Calculated properties

At the RPBE-D3//r2SCAN+rVV10 level, SiMe3(NHSiMe3) adsorbed on amorphous SiO2 with 4.1 OH per nm² (coverage 0.69 per nm², intact) (remark: the same calculation in r2SCAN+rVV10 missed its lab check; one small patch, and a learned potential made the glass; the surface is metastable, as it has a lower form) shows an adsorption energy (negative if bound) of -1.05 eV. At the rev-vdW-DF2//r2SCAN+rVV10 level, Zr(NMe2)4 adsorbed on Si(100)-(2×1), with one H on each dimer atom (coverage 0.85 per nm², intact) (remark: not checked against measurements) shows an adsorption energy (negative if bound) of -0.64 eV. According to ωB97M-V//r2SCAN+rVV10, NMe3 adsorbed on bare α-Al2O3(0001) (coverage 0.73 per nm², intact) has an adsorption energy (negative if bound) of -2.34 eV.